Computed values

According to HSE06, a complex of a N vacancy and Sc substituting for Al (V_N–Sc_Al) in w-aluminum nitride (charge +2, spin 1/2, about Cs symmetry) has a net spin on all the Al atoms of 0.52 electrons, a net spin on all the N atoms of 0.24 electrons and a net spin on all the Sc atoms of 0.24 electrons.